compound & system & functional & remark & BDE at 0 K [eV] \\
\hline
gas-phase BrF homolysis to Br and F & - & ωB97M-V//ωB97X-D3(BJ) & not checked against measurements & 2.49 \\
the gas-phase dissociation S(OH) → S + OH & - & ωB97M-V//ωB97X-D3(BJ) & not checked against measurements & 3.37 \\
S atom loss from gaseous WS₂ to form WS & - & PBE0-D3(BJ)//ωB97X-D3(BJ) & not checked against measurements; a ground state's spin is unsure & 5.38 \\
vapor-phase Pt(PF₃) splitting into one platinum atom and PF₃ & - & ωB97M-V//ωB97X-D3(BJ) & not checked against measurements; unsure, as CCSD(T) disagrees; includes a large, rough spin-orbit shift; a ground state's spin is unsure & 2.62 \\
C₂HF₃ → CF₂ + CHF (gas phase) & parent molecule: trifluoroethylene & B2GP-PLYP-D3(BJ)//ωB97X-D3(BJ) & not checked against measurements & 4.72 \\
Cl atom loss from gaseous GeCl₄ to form GeCl₃ & - & PBE0-D3(BJ)//ωB97X-D3(BJ) & not checked against measurements & 3.71 \\
gas-phase dissociation GeH(OMe) → Ge(OMe) + H & - & PBE0-D3(BJ)//ωB97X-D3(BJ) & not checked against measurements & 2.80 \\
Cl atom loss from gaseous WFCl₂ to form WFCl & - & r²SCAN-D4//ωB97X-D3(BJ) & not checked against measurements; includes a large, rough spin-orbit shift; a ground state's spin is unsure & 4.70 \\
O atom loss from gaseous SeO₂(OH)₂ to form SeO(OH)₂ & - & ωB97M-V//ωB97X-D3(BJ) & not checked against measurements & 2.39 \\
the gas-phase dissociation SnH3(OiPr) → SnH3 + OiPr & - & ωB97M-V//ωB97X-D3(BJ) & not checked against measurements & 3.30 \\
gas-phase dissociation AlBr3(py) → AlBr2(py) + Br & py: pyridine & r²SCAN-D4//ωB97X-D3(BJ) & not checked against measurements & 4.46 \\
Cl atom loss from gaseous VCl₃(SH) to form VCl₂(SH) & - & CCSD(T)//ωB97X-D3(BJ) & not checked against measurements; some of this molecule's thresholds have a large triples correction & 3.39 \\
GaH₃(OH₂) → GaH₃ + H₂O (gas phase) & - & CCSD(T)//ωB97X-D3(BJ) & not checked against measurements & 0.46 \\
F atom loss from gaseous RuF₆ to form RuF₅ & - & B2GP-PLYP-D3(BJ)//ωB97X-D3(BJ) & not checked against measurements & 1.95 \\
the gas-phase dissociation ZnCl(OiPr) → ZnCl + OiPr & - & r²SCAN-D4//ωB97X-D3(BJ) & not checked against measurements & 3.44 \\
the gas-phase dissociation SnH(NH2)2 → SnH(NH2) + NH2 & - & CCSD(T)//ωB97X-D3(BJ) & not checked against measurements & 1.54 \\
Cl atom loss from gaseous VOCl₃ to form VOCl₂ & - & ωB97M-V//ωB97X-D3(BJ) & not checked against measurements; unsure, as CCSD(T) disagrees & 3.02 \\
the gas-phase dissociation InMe2(SH) → InMe2 + SH & - & ωB97M-V//ωB97X-D3(BJ) & not checked against measurements & 3.43 \\
gas-phase dissociation Hf(NH2)(NMe2)2 → Hf(NMe2)2 + NH2 & - & r²SCAN-D4//ωB97X-D3(BJ) & not checked against measurements & 4.52 \\
gas-phase dissociation Me-amd → CH3NCNCH3 + CH3 & parent molecule: the neutral radical of the N,N'-dimethylacetamidinato ligand & ωB97M-V//ωB97X-D3(BJ) & not checked against measurements & 1.15 \\
gas-phase dissociation AlMe(hfac) → Al(hfac) + CH3 & hfac: hexafluoroacetylacetonato & PBE0-D3(BJ)//ωB97X-D3(BJ) & not checked against measurements & 3.07 \\
the gas-phase dissociation SnF3Br → SnF3 + Br & - & B2GP-PLYP-D3(BJ)//ωB97X-D3(BJ) & not checked against measurements & 3.04 \\
Bi(NH₂)₂ → Bi(NH₂) + NH₂ (gas phase) & - & ωB97M-V//ωB97X-D3(BJ) & not checked against measurements & 1.98 \\
F atom loss from gaseous InFI₂ to form InI₂ & - & ωB97M-V//ωB97X-D3(BJ) & not checked against measurements & 4.47 \\
gas-phase dissociation SiEtF2 → SiEtF + F & - & PBE0-D3(BJ)//ωB97X-D3(BJ) & not checked against measurements & 5.23 \\
F atom loss from gaseous ScF₂ to form ScF & - & B2GP-PLYP-D3(BJ)//ωB97X-D3(BJ) & not checked against measurements & 6.50 \\
gas-phase dissociation AlCl(NHtBu) → Al(NHtBu) + Cl & - & PBE0-D3(BJ)//ωB97X-D3(BJ) & not checked against measurements & 3.45 \\
O atom loss from gaseous SeO₂Cl₂ to form SeOCl₂ & - & PBE0-D3(BJ)//ωB97X-D3(BJ) & not checked against measurements & 2.16 \\
gas-phase dissociation NHEt → NEt + H & parent molecule: ethylaminyl radical & CCSD(T)//ωB97X-D3(BJ) & not checked against measurements & 3.63 \\
gas-phase dissociation SiH3(CH2SiMe3) → SiH2(CH2SiMe3) + H & - & CCSD(T)//ωB97X-D3(BJ) & not checked against measurements & 3.90 \\
gas-phase dissociation GeCl3(NMe2) → GeCl3 + NMe2 & - & ωB97M-V//ωB97X-D3(BJ) & not checked against measurements & 3.05 \\
the gas-phase dissociation SbBr3 → SbBr2 + Br & - & ωB97M-V//ωB97X-D3(BJ) & not checked against measurements & 2.64 \\